DFT results

At the PBEsol level, VFeSb [F-43m] shows a lattice constant a of 5.722 Å, a density of 8.102 g/cm³, a mean distance to the nearest neighbour of 2.478 Å, a shortest distance from V to its first shell of neighbours of 2.478 Å and a longest distance from V to its first shell of neighbours of 2.478 Å. In the lab, it shows a = 5.823 Å (MgAgAs type (half-Heusler)). According to r2SCAN, hexagonal close-packed Rh (external pressure of 12 GPa) has a lattice constant a of 2.668 Å, a lattice constant c of 4.297 Å, a density of 12.91 g/cm³, a mean distance to the nearest neighbour of 2.643 Å, a shortest distance from Rh to its first shell of neighbours of 2.643 Å and a longest distance from Rh to its first shell of neighbours of 2.668 Å. Experimentally, Rh (Fm-3m) at ambient pressure has a density of 12.41 g/cm³ (wrought metal). At the r2SCAN level, Al3As4Ga2InSb2 [Cm] shows a lattice constant a of 15.50 Å, a lattice constant b of 4.167 Å, a lattice constant c of 9.956 Å, a density of 4.716 g/cm³, a mean distance to the nearest neighbour of 2.511 Å and a β of the conventional cell of 105.9 °. At the r2SCAN level, Nb2NiPt [Cmmm] shows a lattice constant a of 5.489 Å, a lattice constant b of 5.498 Å, a lattice constant c of 4.018 Å, a density of 12.04 g/cm³, a mean distance to the nearest neighbour of 2.744 Å and a mean distance from Ni to its 12 nearest neighbours of 2.778 Å. At the HSE06 level, LiLuNiSn [F-43m] shows a lattice constant a of 6.438 Å, a density of 8.944 g/cm³, a mean distance to the nearest neighbour of 2.788 Å, a shortest distance from Sn to its first shell of neighbours of 2.788 Å and a longest distance from Sn to its first shell of neighbours of 2.788 Å. At the r2SCAN level, Hf2Ta3NbN6 [P-6m2] shows a lattice constant a of 3.003 Å, a lattice constant c of 16.75 Å, a density of 13.67 g/cm³ and a mean distance to the nearest neighbour of 2.210 Å. At the r2SCAN level, GaIn4P2Sb3 [R3m] ((0001) plane strained biaxially by +1.6%) shows a lattice constant a of 4.461 Å, a lattice constant c of 53.49 Å, a density of 5.166 g/cm³, a mean distance to the nearest neighbour of 2.651 Å, a shortest distance from P to its first shell of neighbours of 2.558 Å and a longest distance from P to its first shell of neighbours of 2.677 Å. At the r2SCAN level, MoPd4 [R-3m] ((0001) plane strained biaxially by +0.75%) shows a lattice constant a of 2.784 Å, a lattice constant c of 33.78 Å, a density of 11.46 g/cm³, a mean distance to the nearest neighbour of 2.747 Å, a shortest distance from Mo to its first shell of neighbours of 2.723 Å and a longest distance from Mo to its first shell of neighbours of 2.784 Å. According to r2SCAN+D3(BJ), HfS6Se4Sn4 [P3m1] ((0001) plane strained biaxially by +0.75%) has a lattice constant a of 3.740 Å, a lattice constant c of 30.08 Å, a density of 5.293 g/cm³, a mean distance to the nearest neighbour of 2.620 Å, a shortest distance from Se to its first shell of neighbours of 2.664 Å and a longest distance from Se to its first shell of neighbours of 2.683 Å. At the r2SCAN level, AlCo2Mn [Fm-3m] shows a lattice constant a of 5.661 Å, a density of 7.314 g/cm³, a mean distance to the nearest neighbour of 2.451 Å, a shortest distance from Al to its first shell of neighbours of 2.451 Å and a longest distance from Al to its first shell of neighbours of 2.451 Å. Measurements on it find a = 5.756 Å (L2_1). According to r2SCAN, AlLaO6W [P312] has a lattice constant a of 5.065 Å, a lattice constant c of 5.186 Å, a density of 6.425 g/cm³ and a mean distance to the nearest neighbour of 1.966 Å. According to r2SCAN, wurtzite AlAs [P63mc] (+2.4% uniaxial strain along [0001]) has a lattice constant a of 3.988 Å, a lattice constant c of 6.745 Å, a density of 3.643 g/cm³, a mean distance to the nearest neighbour of 2.462 Å, a shortest distance from As to its first shell of neighbours of 2.462 Å and a longest distance from As to its first shell of neighbours of 2.502 Å. When unstrained AlAs (zincblende, F-43m) is measured, the density is 3.7 g/cm³ (298 K). According to r2SCAN, CuGaNiRh [F-43m] has a lattice constant a of 5.812 Å, a density of 9.976 g/cm³ and a mean distance to the nearest neighbour of 2.517 Å. At the PBEsol level, GeMn3 [P63/mmc] shows a lattice constant a of 5.084 Å, a lattice constant c of 4.106 Å, a density of 8.578 g/cm³ and a mean distance to the nearest neighbour of 2.478 Å. When GeMn3 (P63/mmc) is measured, a = 5.36, c = 4.32 Å (hexagonal DO19). At the r2SCAN level, HgPd5 [C2/m] shows a lattice constant a of 4.875 Å, a lattice constant b of 8.412 Å, a lattice constant c of 4.882 Å, a density of 12.90 g/cm³, a mean distance to the nearest neighbour of 2.790 Å and a mean distance from Hg to its 12 nearest neighbours of 2.816 Å. At the r2SCAN level, N2NbY [P63/mmc] ((0001) plane strained biaxially by +1.5%) shows a lattice constant a of 3.236 Å, a lattice constant c of 10.98 Å, a density of 6.995 g/cm³, a mean distance to the nearest neighbour of 2.298 Å, a shortest distance from Nb to its first shell of neighbours of 2.277 Å and a longest distance from Nb to its first shell of neighbours of 2.277 Å.